DFT results

When InAsO4 (phase not stated) is measured, the formation enthalpy is -233.8 kcal/mol (298 K). PBEsol+D3 predicts that InAsO4 (Cmcm) (remark: doubtful: it includes the strain energy of another functional's geometry) has a ΔH_f of -1.45 eV/atom. DFT (r2SCAN) gives InGa2PAs2 (P3m1, trigonal) a ΔH_f of -0.41 eV/atom.